Calculated properties

Crystal  Symmetry  Method  Remark  E$_{form}$ [eV per atom]
PbGa5P4  R3m  SevenNet-0 (machine-learned potential)  -  -0.27
KSb$_{2}$NbO$_{6}$  P4mm, #99  PBE+D3(BJ)  -  -1.74
AlB$_{5}$Sb$_{6}$  Pm, #6  rev-vdW-DF2  -  0.42
indium aluminum carbide InAlC  F$\bar{4}$3m, #216  r2SCAN+SOC  -  1.18
In3P2Sb  P3m1  MACE-MPA-0 (machine-learned potential)  -  -0.15
tin zinc oxide SnZnO$_{2}$  P$\bar{4}$m2, #115  SevenNet-l3i5 (machine-learned potential)  -  -1.10
Ge$_{2}$BiSbSe$_{5}$  R3m, #160  PET-MAD-S 1.6 (machine-learned potential)  doubtful: it includes the strain energy of another functional's geometry  -0.23
Re3FeSi4  R3  rSCAN  doubtful: it includes the strain energy of another functional's geometry  -0.25
lead tin germanide Pb$_{2}$SnGe  P$\bar{4}$m2, #115  DFT (LDA)  -  0.24
InAsAlN3  P21  PET-OMat-S+D3(BJ) (machine-learned potential)  -  -0.25
B32 LiIn  -  PBE+D3(BJ)  doubtful: it includes the strain energy of another functional's geometry  -0.31
KNaSb$_{2}$O$_{6}$  R3, #146  SevenNet-0 (machine-learned potential)  -  -1.67